DFT results

ordered YSc0.5Ga0.5N2 (R3m) | PET-OMAD-S+D3(BJ) (machine-learned potential) | shear modulus (Hill average) 88.82 GPa | Young's modulus (Hill average) 230.2 GPa | elastic constant C11 331.1 GPa | elastic constant C12 136.9 GPa | elastic constant C13 99.89 GPa | elastic constant C33 356.1 GPa
Mo5CuAl2 (P-4m2) | SevenNet-0 (machine-learned potential) | shear modulus (Hill average) 71.15 GPa | Young's modulus (Hill average) 190.8 GPa | elastic constant C11 347.7 GPa | elastic constant C12 132.2 GPa | elastic constant C13 114.6 GPa | elastic constant C33 386.0 GPa
ordered Sr1.5Ca0.5Ag3In (Pm) | PET-OMat-S (machine-learned potential) | shear modulus (Hill average) 12.84 GPa | Young's modulus (Hill average) 34.76 GPa | highest zone-centre vibration of the computed cell 144.8 cm⁻¹ | energy of mixing from Sr2Ag3In and Ca2Ag3In in the Cm structure 1.883 meV/atom | Poisson's ratio (Hill average) 0.353 | longitudinal speed of sound in a polycrystal 3.043 km/s
MgCdSi2SbAs3 (P1) | PET-OMAD-S (machine-learned potential) | shear modulus (Hill average) 24.56 GPa | Young's modulus (Hill average) 64.53 GPa | highest zone-centre vibration of the computed cell 373.0 cm⁻¹ | energy of mixing from MgCdSi2As4 and MgCdSi2Sb4 in the I-4 structure 10.52 meV/atom | Poisson's ratio (Hill average) 0.314 | longitudinal speed of sound in a polycrystal 4.491 km/s